AlSb, biaxially strained by +3% in the (111) plane, cell otherwise fixed | PET-MAD-S 1.6+D3(BJ) (machine-learned potential) | energy relative to the unstrained cell: 20.73 meV/atom | mean in-plane stress, positive in tension: 3.528 GPa
tetragonal TiZrBa₂O₆ (space group P4/mmm), biaxially strained by +2% in the (110) plane, cell otherwise fixed | PET-OMat-S+D3(BJ) (machine-learned potential) | energy relative to the unstrained cell: 12.74 meV/atom | mean in-plane stress, positive in tension: 6.961 GPa
rhombohedral ordered KCl₀.₆Br₀.₄ (space group R-3m), applied [0001]–[11-20] shear of +1.2% | PET-OMAD-S (machine-learned potential) | energy relative to the unstrained cell: 0.182 meV/atom | shear stress: 0.152 GPa
orthorhombic-I HfO2 (space group Pbca), +0.8% biaxial strain in the (100) plane | SevenNet-0 (machine-learned potential) | energy relative to the unstrained cell: 1.210 meV/atom | mean in-plane stress, positive in tension: 2.116 GPa
monoclinic AlGa₅As₆ (space group Cm), -1.5% equibiaxial strain in (001) | GFN1-xTB (tight binding) | energy relative to the unstrained cell: 3.605 meV/atom | mean in-plane stress, positive in tension: -1.806 GPa
rhombohedral AlNi (space group R-3m), +1.6% uniaxial strain parallel to [1-100] | MACE-MPA-0 (machine-learned potential) | energy relative to the unstrained cell: 1.306 meV/atom | uniaxial stress, positive in tension: 2.122 GPa
L12 InPt₃ (space group Pm-3m), -1.6% equibiaxial strain in (111) | r²SCAN (remark: doubtful: it includes the strain energy of another functional's geometry) | energy relative to the unstrained cell: 18.50 meV/atom
trigonal ordered Sn₀.₂₅Si₀.₇₅ (space group P-3m1), biaxially strained by -1.5% in the (10-10) plane, cell otherwise fixed | PET-OMat-S (machine-learned potential) | energy relative to the unstrained cell: 6.062 meV/atom | mean in-plane stress, positive in tension: -2.747 GPa
orthorhombic AlGa₂InSb₄ (space group Pmm2), biaxially strained by -2.25% in the (100) plane, cell otherwise fixed | SevenNet-0 (machine-learned potential) | energy relative to the unstrained cell: 9.937 meV/atom | mean in-plane stress, positive in tension: -2.344 GPa
tetragonal ordered Sc₀.₇₅Ga₀.₂₅N (space group P4/mmm), applied [100]–[001] shear of +2.4% | r²SCAN | energy relative to the unstrained cell: 3.373 meV/atom | shear stress: 4.108 GPa
TaZrHf₂Se₈, 2D slab, -0.5% in-plane uniaxial strain perpendicular to the shortest lattice vector | PET-OMat-S (machine-learned potential) | energy relative to the unstrained cell: 0.188 meV/atom | uniaxial stress, positive in tension: -0.316 N/m
orthorhombic ordered W₀.₅Mo₀.₅O₃ (space group Pmm2), uniaxial strain ∥ [100]: +3%, transverse dimensions constant | GGA-PBE (remark: doubtful) | energy relative to the unstrained cell: 16.42 meV/atom
orthorhombic ZrPbSc₂O₆ (space group Pmn2₁), uniaxial strain ∥ [100]: +4.5%, transverse dimensions constant | GGA-PBE (remark: doubtful) | energy relative to the unstrained cell: 14.15 meV/atom
pyrochlore Nb₂Ca₂O₇, -1% equibiaxial strain in (110) | GGA-PBEsol | energy relative to the unstrained cell: 2.652 meV/atom | mean in-plane stress, positive in tension: -3.211 GPa
rhombohedral TiPbS₃ (space group R3m), uniaxial strain ∥ [11-20]: +3%, transverse dimensions constant | DFT-LDA | energy relative to the unstrained cell: 6.097 meV/atom | uniaxial stress, positive in tension: 2.993 GPa
tetragonal TlCu₂Se₂ (space group I4/mmm), uniaxial strain ∥ [100]: +3%, transverse dimensions constant | PET-OMat-S (machine-learned potential) | energy relative to the unstrained cell: 3.863 meV/atom | uniaxial stress, positive in tension: 1.871 GPa
Ba2HfTaO6 (space group P4/mmm), -3.6% uniaxial strain along [001] | GGA-PBE | energy relative to the unstrained cell: 20.26 meV/atom | uniaxial stress, positive in tension: -12.93 GPa
orthorhombic MgCaAsI (space group Pmm2), +2% equibiaxial strain in (001) | AM05 | energy relative to the unstrained cell: 2.512 meV/atom | mean in-plane stress, positive in tension: 0.558 GPa
monoclinic AlGaIn₂SbAs₃ (space group Cm), uniaxial strain ∥ [100]: -4.5%, transverse dimensions constant | DFT-LDA | energy relative to the unstrained cell: 20.14 meV/atom | uniaxial stress, positive in tension: -5.531 GPa
CuPt-ordered In2AsSb (space group R3m), -1.5% biaxial strain in the (10-10) plane | GGA-PBEsol | energy relative to the unstrained cell: 3.894 meV/atom | mean in-plane stress, positive in tension: -1.341 GPa
trigonal ordered ZnS₀.₅Se₀.₅ (space group P3m1), uniaxial strain ∥ [11-20]: +2%, transverse dimensions constant | GGA-PBE | energy relative to the unstrained cell: 2.557 meV/atom | uniaxial stress, positive in tension: 1.992 GPa
trigonal Cu₂Pt (space group P-3m1), +1.5% equibiaxial strain in (0001) | PET-MAD-S 1.6 (machine-learned potential) | energy relative to the unstrained cell: 5.685 meV/atom | mean in-plane stress, positive in tension: 4.526 GPa
zinc-blende Si₀.₅Ge₀.₅ (space group F-43m), -1.5% equibiaxial strain in (001) | WC | energy relative to the unstrained cell: 4.673 meV/atom | mean in-plane stress, positive in tension: -2.397 GPa
orthorhombic ordered Sn₀.₂₅Ge₀.₇₅O₂ (space group Immm), uniaxial strain ∥ [010]: +1.6%, transverse dimensions constant | rigid-ion Morse (force field) | energy relative to the unstrained cell: 3.667 meV/atom | uniaxial stress, positive in tension: 7.123 GPa